When Ir$_2$RhPt$_{12}$ (space group #87) is calculated with GGA-PBEsol, the density of states within about 0.4 eV of the Fermi level is 1.457 states/eV per atom and the energy of mixing from RhPt4 and IrPt4 in the I4/m structure is -1.456 meV/atom.